Computed values

formula & space group & system & functional & result \\
\hline
Cu2Sb-type MnAlGe & P4/nmm & (100) surface, 9.6 Å film & DFT-LDA & magnetic moment 0.70 μB per atom \\
NbTaMo2 & Fm-3m & (110) surface, 9.0 Å film & DFT (PBEsol) & surface energy 2.87 J/m² \\
hexagonal FeGe & P6/mmm & neutral Ge vacancy (site 2 of 2), 36-atom cell, Ge-rich & DFT (PBE) & formation energy 1.72 eV \\
FK & - & film, in (110) orientation,, around 11 Å in thickness & HSE06 hybrid DFT & electron affinity 0.89 eV \\